additional I atom adsorbed on the Si-terminated (111) surface of NiSi$_2$ carrying 6.9 preadsorbed I per nm², cell cross-section 1.15 nm^2 by rev-vdW-DF2 => shortest bond from adsorbate I to surface Si 2.47 Å
bare Pt(111) slab, C atom (in CH3; bonded to 3 H, and to Pt of the surface) of the adsorbed product of the step AlMe2(OiPr) → AlMe(OiPr)* + Me*, 0.94 nm⁻² coverage by PBEsol ΔSCF on r2SCAN+rVV10 geometries (remark: not checked against measurements; the program warned about the relaxation's electronic state; the product may have lower forms) => core-level C 1s binding-energy shift (relative to C bonded to 3 H and Al in gaseous AlMe2(OiPr), after adding the adsorbate-free surface's work function) -0.90 eV
sapphire (Al$_2$O$_3$), Zn$_{\mathrm{Al}}$–Zn$_{\mathrm{Al}}$ complex, charge 0, spin 1, about Ci symmetry, nucleus: O with 4 Al at 1.87 to 2.01 Å, 2.59 Å from the atom with the most spin, mean of 2 alike by HSE06 hybrid DFT (remark: HSE06, which gave the structure, may spread the hole too far) => net p spin on the atom (in its PAW sphere) 0.064 electrons
Sn–O bond cleavage in Sn(OH)$_2$F-OSn(OH)$_3$ (a cluster model of SnO$_2$) by HF$_2$⁻ in aqueous solution, 3 additional explicit waters, etchant concentration 1 mol L⁻¹, via initial coordination of the entering ligand to the metal, not the lowest route located by PBE0-D3(BJ)/SMD//B3LYP-D4 (remark: this method missed its lab check; the metal has fewer neighbors than in many solids, so may react far more easily than its film; the metal may hold too few waters; ωB97M-V's barriers on metals are below measured ones; forms with a further bridge, which can be much lower, were left out) => Gibbs energy barrier at 25 °C (largest rise from the reactants or any minimum reached first) 76.2 kJ/mol
crystalline AlAs (F-43m) containing 6.25 Te_As impurities per hundred As sites (1.4×10²¹ cm⁻³), neutral dopants in a periodic supercell, undoped r2SCAN lattice parameters, without SOC by LAK on r2SCAN geometries (remark: the same calculation in HSE06 missed its lab check) => Fermi level above the valence band edge 2.597 eV, optical effective mass of the electrons 0.459 m_e, unscreened plasma energy 2.03 eV
Ru(0001), with a quarter layer of O in hcp hollows (2×2), surface Ru atom (bonded to O and 9 Ru, and to Zn of the adsorbate; 1.1 Å below the adsorbate-free surface's top heavy atom; one of 2 alike) beside reacted ZnEt2 (split into C2H5Zn (on Ru) and C2H5 (on Ru)), coverage 0.57 per nm² by r2SCAN ΔSCF on r2SCAN+rVV10 geometries (remark: its lab check passed, but had no case like this; other products may be lower) => core-level Ru 3d5/2 binding energy (from the Fermi level, calibrated to one measured line) 280.01 eV, core-level Ru 3d5/2 binding-energy shift (relative to the substrate's own line) 0.02 eV, initial-state part of the Ru 3d5/2 shift (relative to the substrate's own line) 0.07 eV, final-state (screening) part of the Ru 3d5/2 shift (relative to the substrate's own line) -0.05 eV
fully passivated Ge(100)-2×1 with one SH on each dimer atom along one side of the row and one H on each along the other, band of the bend of GeH bonded to three Ge (8 modes per cell) at the reacting site after the step S-H* + HfCl4 → S-HfCl3* + HCl, supercell cross-section 1.3 nm² by r2SCAN+rVV10 (remark: the product may have lower forms) => harmonic wavenumber of the band's lowest mode 528 cm-1, harmonic wavenumber of the band's highest mode 584 cm-1
amorphous In-Ga-Zn oxide (In:Ga:Zn = 3:2:1), In atom (bonded to 4 O and 1 H; to 4 O without the defect; 2.13 Å from the defect) at interstitial H (charge -1; as H on metal; nearest metals Ga at 1.7 Å, In at 2.1 Å, In at 2.1 Å, In at 2.9 Å and Ga at 3.2 Å) by r2SCAN meta-GGA (remark: not checked against measurements; a learned potential made the glass; usually not the lowest form at this charge; without the cell's charged background, about 0.2 eV higher per unit of positive charge; with the core hole its sign may differ) => initial-state In 1s binding-energy shift (relative to its element's mean in the defect-free film) 0.41 eV, initial-state In 1s binding-energy shift (relative to the same atom without the defect) -0.02 eV